{"compound": "C6Mo3Si2Ti", "space_group": "No. 156", "method": "MACE-MPA-0 (machine-learned potential)", "lowest optical-branch frequency at the BZ center (negative for an imaginary mode) [cm⁻¹]": -125.2}